Calculated properties

## amorphous Ga2O3, O atom (bonded to 3 Ga; 3.64 Å from the defect) at interstitial H (charge -1; as H on metal; nearest metals Ga at 1.7 Å, Ga at 1.8 Å, Ga at 2.6 Å, Ga at 2.9 Å and Ga at 3.2 Å)
r²SCAN results
remark: such values missed their lab check; a learned potential made the glass; usually not the lowest form at this charge
quadrupole coupling C_Q of ¹⁷O: 3.36 MHz
field-gradient asymmetry η: 0.36

## amorphous GeS2, one HCl molecule, at one cell's bottleneck, centred 2.56 Å from the nearest atom of the undisturbed glass, closest contact H to S 1.97 Å
transition-state theory on r2SCAN+rVV10 results
remark: not checked against measurements; a learned potential made the glass; may hold only below about 10^4 Pa; for the intact gas, which may also react with the glass; uncertain by an order of magnitude or more; a real film may be far more permeable
log10 of the permeability in mol/(m s Pa) (that cell's, dilute gas, 25 °C): -25.9